Simulation summary

* low-density a-InGaZnO₄ (ρ = 5.53 g/cm³), Zn atom (bonded to 4 O; to 5 O without the defect; 3.78 Å from the defect) at an O vacancy (charge +2; the missing O was bonded to 2 In and 1 Ga; nearest metals In at 2.4 Å, In at 2.5 Å, Ga at 2.9 Å, Ga at 3.0 Å and Zn at 3.1 Å): r²SCAN (remark: such values missed their lab check; a learned potential made the glass) ⁶⁷Zn quadrupolar coupling constant C_Q -22.0 MHz, EFG tensor asymmetry 0.63